zinc-blende InP in F-43m, Si on P's site, charge 0, spin 1/2, about Cs symmetry, nucleus: P with 4 In at 2.56 to 2.57 Å, 4.2 Å from the atom with the most spin, mean of 2 alike / DD-PBE0 on HSE06 geometries (remark: sensitive to the k-mesh) / local spin population from Voronoi analysis: 0.052 electrons
polar orthorhombic HfO2 (space group Pca2_1) with 6.25% of the cations replaced by Y and 6.25% by Ta, epitaxial constraint: polar phase (001), biaxial strain +2%, orientation of lowest energy for this phase, 1 SQS, Hf28Y2Ta2O64 / r2SCAN+rVV10 (remark: not checked against measurements) / calculated energy gap (counting any defect levels): 4.25 eV
m-HfO2, defect pair of a W-on-Hf substitution and the O vacancy, O site with Hf coordination number 4 and average bond distance 2.20 Å, supercell moment 2 μB for charge +2, 1 μB for charge +1, metastable atomic arrangement for charge +2 / HISS (remark: the host also self-traps holes; such values missed their lab check) / classical (Franck-Condon) emission energy for radiative hole capture at charge +1: 2.61 eV / vertical optical ionization energy, hole to the valence band, initial charge state +2: 4.96 eV
vacant As site close to the coherent, pseudomorphic In0.5Al0.5As/In0.5Ga0.5As(001) interface, 9.5 angstroms inside the In0.5Ga0.5As from interface 2, at a site with 2 Ga and 2 In bonds / HSE (remark: one site in one model) / total spin magnetisation in charge state +3: 0.00 μ_B / nearest In–In spacing across the vacancy for q = +3: 4.97 Å
intermediate complex in the ligand exchange ReCl5 + AlH(CH3)2 → ReHCl4 + Al(CH3)2Cl in the gas phase, triplet, with both the old and the new bonds, off the path / ωB97X-D3(BJ) / Re-Cl bond length (bond that breaks during the reaction): 2.47 Å / Re–Cl Mayer BO (bond cleaved in the reaction): 0.54 / Al-H bond length (bond that breaks during the reaction): 1.82 Å / Al–H Mayer BO (bond cleaved in the reaction): 0.27 / Re-H internuclear distance for the bond formed in going from reactants to products: 1.75 Å / Re-H Mayer bond order (bond formed by the reaction): 0.61
BPSG (Si28B6P4O75 model, Si:B:P = 14:3:2), reaction P-O + CH3OH → P-OCH3 + H-O of one molecule with one P-O bond, product structure for a typical bond of length 1.57 Å, where the P under attack has 4 O neighbors and the departing O has 1 P and 1 Si, at 123° to the bond / r2SCAN+rVV10 (remark: the glass is a bond-switching model) / P(attacked)–O(leaving) distance: 3.14 Å / distance of the molecule's oxygen atom from the attacked phosphorus atom: 1.56 Å / d(O_molecule–H_transferred): 2.73 Å / O···H distance (leaving atom to transferred atom): 0.97 Å
hydroxylated monoclinic ZrO2(-111), with 4.5 bridging OH per nm², O atom (bonded to C, and to Zr of the surface) of intact adsorbed benzaldehyde, coverage 0.75 per nm² / r2SCAN ΔSCF on r2SCAN+rVV10 geometries (remark: not checked against measurements; a bond of the surface opens) / core-level O 1s binding-energy shift (relative to O bonded to C in gaseous benzaldehyde): -1.96 eV / initial-state part of the O 1s shift (relative to O bonded to C in gaseous benzaldehyde): -0.79 eV / final-state (screening) part of the O 1s shift (relative to O bonded to C in gaseous benzaldehyde): -1.17 eV
zircon (ZrSiO4), Sb-on-Si substitution / DD-RSH-CAM (remark: this method missed its lab check) / E(+1/−1) - E_VBM: 5.01 eV / E_CBM - E(+1/−1): 2.99 eV
CoSi in P213, No. 198, B20 structure, uniaxial tension along [100] / r²SCAN / lateral strain in the [010] direction at 15% elongation: -3.5 % / lateral strain in the [010] direction at 17.5% elongation: -3.9 % / lateral strain in the [010] direction at 20% elongation: -4.3 % / lateral strain in the [010] direction at 22.5% elongation: -4.7 % / lateral strain in the [010] direction at 25% elongation: -5.1 % / lateral strain in the [010] direction at 27.5% elongation: -5.4 %
antiparallel bilayer of GaSe-type AlTe in AbbA AccA stacking, registry given bottom first, anions in caps / optB86b-vdW (remark: not checked against measurements; sensitive to the choice of valence shells) / energy relative to AbbA BaaB stacking: 82.63 meV per unit cell / perpendicular distance between facing atomic planes of neighbouring layers: 4.202 Å
Zn in place of one Ti atom 5.1 Å below the Si/Ti-terminated TiSi(210) surface, axes b < c < a / rev-vdW-DF2 / vertical position of Zn above the clean surface's outermost atoms: -5.22 Å / off-site displacement of Zn: 0.18 Å / nearest Zn–Si separation: 2.46 Å / AIM atomic charge q_Zn: 0.25 e / max. host atom displacement: 0.08 Å
a parallel bilayer of WSi2N4 in AbBcBbA BcCaCcB stacking, under a vertical pressure of 4 GPa, sites lettered from the bottom, anions in capitals / optB86b-vdW (remark: not checked against measurements) / valence band edge referenced to the upper vacuum level: -4.939 eV / CBM vs. vacuum (top surface): -3.199 eV